Calculated properties

At the ωB97M-V/SMD//B3LYP-D4 level, the intermediate in the aqueous cleavage of the Si-H bond of Si(SiH3)(SnH3)(OH)-H (a cluster model of SiGeSn) by F⁻ (3 further explicit waters, etchant at 1 mol/L, associative path; at this point: adduct) shows a bond order (Wiberg) of the Si–H linkage to the departing fragment of 0.77, a charge of the central Si in Knizia's intrinsic atomic orbital scheme of 0.80 e, a leaving H atom charge (IAO) of -0.28 e and a Si-F WBO (newly formed bond) of 0.36.
According to ωB97M-V/SMD//B3LYP-D4, the transition state in the aqueous cleavage of the Si-H bond of SiH2(CH3)-H (a cluster model of hydrogen-rich SiC or SiCO) by HF (3 further explicit waters, etchant at 1 mol/L, direct path with no adduct; at this point: Si-F forms, Si-H breaks and 4 H transfers) has a bond order (Wiberg) of the Si–H linkage to the departing fragment of 0.64, a charge of the central Si in Knizia's intrinsic atomic orbital scheme of 0.96 e, a leaving H atom charge (IAO) of -0.32 e and a forming-bond Si–F Wiberg index of 0.33.
At the ωB97M-V/SMD//B3LYP-D4 level, the second transition state in the aqueous oxidation of the Si-H bond of Si(SiH3)3-H (a cluster model of silicon) by HO2⁻ (no further explicit waters, etchant at 1 mol/L, multistep oxidation; at this point: H-O forms, Si-H breaks and O-O breaks) (remark: probably too high, as this functional overestimates saddles with a long O-O bond) shows a bond order (Wiberg) of the Si–H linkage to the departing fragment of 0.54, a charge of the central Si in Knizia's intrinsic atomic orbital scheme of 0.43 e and a leaving H atom charge (IAO) of -0.08 e.
At the ωB97M-V/SMD//B3LYP-D4 level, the second transition state in the aqueous oxidation of the Si-H bond of SiH(SiH3)F-H (a cluster model of silicon) by H2O2 (3 further explicit waters, etchant at 1 mol/L, multistep oxidation; at this point: H-O forms, Si-H breaks, O-O breaks and H transfer) shows a bond order (Wiberg) of the Si–H linkage to the departing fragment of 0.56, a charge of the central Si in Knizia's intrinsic atomic orbital scheme of 1.04 e and a leaving H atom charge (IAO) of -0.17 e.
According to ωB97M-V/SMD//B3LYP-D4, the first transition state in the aqueous cleavage of the Si-H bond of Si(SiH3)3-H (a cluster model of silicon) by HF2⁻ (2 further explicit waters, etchant at 1 mol/L, associative path; at this point: Si-F forms) has a bond order (Wiberg) of the Si–H linkage to the departing fragment of 0.94, a charge of the central Si in Knizia's intrinsic atomic orbital scheme of 0.20 e, a leaving H atom charge (IAO) of -0.12 e and a forming-bond Si–F Wiberg index of 0.13.
According to ωB97M-V/SMD//B3LYP-D4, the third transition state in the aqueous cleavage of the Si-H bond of SiH(NH2)2-H (a cluster model of hydrogen-rich nitride or polysilazane) by HF2⁻ (3 further explicit waters, etchant at 1 mol/L, associative path; at this point: Si-H breaks) has a bond order (Wiberg) of the Si–H linkage to the departing fragment of 0.13, a charge of the central Si in Knizia's intrinsic atomic orbital scheme of 1.58 e and a leaving H atom charge (IAO) of -0.58 e.
At the ωB97M-V/SMD//B3LYP-D4 level, the first intermediate in the aqueous cleavage of the Si-H bond of SiH(GeH3)(OH)-H (a cluster model of SiGe) by F⁻ (3 further explicit waters, etchant at 1 mol/L, associative path; at this point: adduct) shows a bond order (Wiberg) of the Si–H linkage to the departing fragment of 0.90, a charge of the central Si in Knizia's intrinsic atomic orbital scheme of 0.96 e, a leaving H atom charge (IAO) of -0.20 e and a Si-F WBO (newly formed bond) of 0.36.
According to ωB97M-V/SMD//B3LYP-D4, the second transition state in the aqueous cleavage of the Si-H bond of SiH(SiH3)2-H (a cluster model of silicon) by F⁻ (6 further explicit waters, etchant at 1 mol/L, associative path; at this point: Si-H breaks and H transfer) has a bond order (Wiberg) of the Si–H linkage to the departing fragment of 0.17, a charge of the central Si in Knizia's intrinsic atomic orbital scheme of 0.64 e and a leaving H atom charge (IAO) of -0.23 e.